Calculated properties

Compound, Space group, Case, Functional, Result
LiCaHg, Pnma, -, r2SCAN meta-GGA, formation energy -0.43 eV per atom
Na2MgSn, P63/mmc, -, HSE06 hybrid DFT, calculated least direct gap 0.54 eV; calculated band gap with spin-orbit coupling 0.12 eV
Se2S, P3m1, -, rev-vdW-DF2, density 4.75 g/cm³; energy above competing phases 169 meV/atom
fergusonite lutetium niobate, C2/c, gap: HSE06, "the Bethe-Salpeter equation (on r²SCAN's bands, from HSE06's gap)", photon energy of the first bright exciton (counted from HSE06's gap) 4.79 eV